First-principles data

According to HSE06, C on the B site in Hf2Ru6B (Fm-3m, No. 225) (site fraction 1/4) has an electronic density of states near the Fermi level (within about 0.4 eV) of 0.713 states/eV per atom.
According to r2SCAN, Ca on the Sr site in SrAgP (P6_3/mmc, No. 194) (site fraction 1/18) has an a of 4.403 Å, a lattice constant c of 8.286 Å, a mean distance between the dopant and its 12 nearest neighbours of 3.239 Å and an atomic volume change ΔΩ/Ω0 of -0.564 %.
According to PBEsol, thortveitite-type Sc2Ge2O7(110) surface (C2/m, No. 12) (d_slab = 10.3 Å) has a calculated Eg (direct) of 4.064 eV.
At the HSE06 level, Si substituting for As (5-fold site) in La2Pd4GeAs3 (C222) (1 in 9) shows a substitutional energy of 0.18 eV.
At the HSE06 level, Pt5Cu6Zn(001) surface (Immm, No. 71) (d_slab = 11.4 Å) shows a work function Φ of 5.08 eV.
At the r2SCAN level, Nb2VMo(110) surface (Fm-3m, No. 225) (d_slab = 4.5 Å) shows a work function Φ of 4.46 eV.
At the r2SCAN+SOC level, La3Cu2Zn7(100) surface (C2/m, No. 12) (d_slab = 4.4 Å) (remark: doubtful: it includes the strain energy of another functional's geometry) shows an E_surf of 1.03 J m-2.
At the rev-vdW-DF2 level, the (110) surface of In2PAs (Pmn21) (8.2 Å film) (remark: doubtful: it includes the strain energy of another functional's geometry) shows an E_surf of 0.76 J m-2.
At the r2SCAN+D3(BJ) level, a freestanding sheet of Hf2TiS6 shows a conduction band minimum below the vacuum level of 5.48 eV.
At the HSE06+D3(BJ) level, SiS2 (P4_2/nmc, No. 137) shows an effective mass of electrons of 0.38 m₀.
According to HSE06, ordered Mg0.2Cd0.4Hg0.4Te(11-20) surface (R3m, No. 160) (d_slab = 6.9 Å) has a calculated band-gap energy of 1.95 eV.
According to r2SCAN+rVV10, Rb2K2Mg4BiSb3 (I4mm, No. 107) (remark: doubtful) has a hole conductivity effective mass (directional harmonic mean) of 0.509 m₀.
At the HSE06 level, a neutral Ta vacancy (next to 5 Pd and 9 Ta) in Ta3Pd2 (I4/mmm, No. 139) (calculated in a cell of 25 atoms) shows an electronic density of states near the Fermi level (within about 0.4 eV) of 0.591 states/eV per atom.
According to HSE06, the (110) surface of InGa2Sb3 (Cmc21) (4.3 Å film) has an E_surf of 0.37 J m-2.
According to PBEsol, Ba3Au4Cu2 (C2/m) has a V/N of 26.0 Å3/atom.
According to r2SCAN, a neutral Zn vacancy (next to 3 S and 1 Te) in Zn3S2Te (Imm2, No. 44) (calculated in a cell of 30 atoms) has an average outward displacement of the defect's nearest neighbors of -0.039 Å and a displacement d_max of the most displaced host atom of 0.256 Å.
According to WC, neutral interstitial La in Ba3LaFe2O9 (P-3m1, No. 164) (calculated in a cell of 30 atoms) has an electronic density of states near the Fermi level (within about 0.4 eV) of 0.242 states/eV per atom, a spin polarization near the Fermi level of -69.01 %, a total spin moment per cell of 13.01 Bohr magnetons and a highest spin magnetic moment among all atomic sites of 3.635 Bohr magnetons.
At the HSE06 level, Lu on the Pd site in delta-Pd2Al3 (site fraction 1/12) shows an electronic density of states near the Fermi level (within about 0.4 eV) of 0.183 states/eV per atom.
According to PET-OMat-S (machine-learned potential), Nb on the Zr site (4-fold site) in Zr3Ge2 (P4/mbm, No. 127) (site fraction 1/18) has a substitutional energy of 0.36 eV.
According to r2SCAN, Ba2CuAgF12 (C2/m, No. 12) has a V/N of 14.2 Å3/atom.
At the r2SCAN+D3(BJ)-ATM level, Zr on the Y site in YGaF6 (Fm-3m, No. 225) (site fraction 1/8) shows a total spin moment per cell of 1 Bohr magnetons and a highest spin magnetic moment among all atomic sites of 0.566 Bohr magnetons.
At the r2SCAN+D3(BJ)-ATM level, Sr5O4(101) surface (I4/m, No. 87) (d_slab = 8.8 Å) shows a calculated band-gap energy of 0.00 eV.
At the r2SCAN level, the (100) surface of K2PtSb2 (Cmcm) (13.8 Å film) shows a valence band maximum below the vacuum level of 2.98 eV.
According to r2SCAN, a neutral Zn-on-Te antisite in ordered Cd0.25Zn0.75Se0.75Te0.25 (R3m, No. 160) (32-atom supercell, referenced to the pure elements) has a defect formation energy of 3.82 eV.
According to HSE06, YAlSi (I4_1md, No. 109) (remark: doubtful: it includes the strain energy of another functional's geometry) has a ΔHf of -0.69 eV per atom.
At the PBEsol level, Ti2CuAl3 (P6_3/mmc, No. 194) shows a V/N of 14.9 Å3/atom.
At the PBEsol level, a neutral Ag interstitial in Ag2SnSiTe4 (Fmm2) (32-atom cell) shows an electronic density of states near the Fermi level (within about 0.4 eV) of 0.237 states/eV per atom.
According to mBEEF, S substituting for Se (next to 1 Ga and 3 Zn) in AgZn2GaSe4 (Pm) (1 in 16) (remark: doubtful: it includes the strain energy of another functional's geometry) has a substitutional energy of -0.09 eV.
According to v2-sregTM, a thin (110)-oriented layer of IrRhZnSn (≈9 Å thick, Ir → Co substitution at the outermost Ir sites) has a work function Φ of 4.76 eV.
According to r2SCAN-L, ordered Al1.5Ga0.5TiO5 (Cm, No. 8) (remark: doubtful: it includes the strain energy of another functional's geometry) has a ΔH_mix relative to Al2TiO5 (Cmcm) and Ga2TiO5 (Cmcm) of 4.850 meV per atom.
At the HSE06 level, CuAlSTe (I2_12_12_1, No. 24) shows a calculated largest gap near EF of 1.783 eV and a calculated energy gap between occupied and unoccupied states of 1.783 eV.
At the r2SCAN+D3(BJ) level, a neutral O vacancy (site 2 of 3) in ordered KTa0.5Nb0.5O3 (Imm2, No. 44) (calculated in a cell of 30 atoms) (remark: doubtful: the moment doesn't fit the electron count, so bands are partly filled on this k-mesh) shows a total spin moment per cell of 1.06 Bohr magnetons and a highest spin magnetic moment among all atomic sites of 0.121 Bohr magnetons.